DFT results

At the PBEsol on HSE06 geometries level, the F_O–Si_Hf center in monoclinic hafnium oxide in No. 14 (charge 0, spin 1/2, on the O site with 3 Hf at a mean 2.08 Å, about C1 symmetry, nucleus: F with 2 Hf at 2.07 to 2.19 Å, part of the defect, 2.54 Å from the atom with the most spin) shows a net spin on the atom (in its Voronoi cell) of 0.047 electrons.